First-principles data

Crystal; Symmetry; System; Theory; Result
ordered Ge0.6Si0.4; No. 119; neutral vacancy on the Ge sublattice (V_Ge) (site 3 of 4), 30-atom supercell, Ge-rich conditions; r²SCAN+rVV10; energy of formation 3.27 eV
Sr2IrN2; No. 139; neutral vacancy on the N sublattice (V_N), 25-atom host supercell, chemical potentials taken from the elemental phases; PET-OMAD-S (machine-learned potential); energy of formation 2.59 eV
PdNiF6; No. 148; Pt-on-Ni substitution (Pt_Ni), substitution level 1/4; GGA-PBEsol; substitution energy 2.20 eV
K2SrZn2S4; No. 12; neutral antisite Sr on the K sublattice (Sr_K), supercell of 27 atoms; HSE; "calculated largest spacing between adjacent energy levels near the Fermi level 3.052 eV; calculated occupied-unoccupied gap 0.000 eV"